First-principles data

## Cd5HgS3TeSe2 (Cm)
r²SCAN results
electron effective mass: 0.09 m_e

## MgCd2ZnS4 (R3m)
HISS results
electron effective mass: 0.22 m_e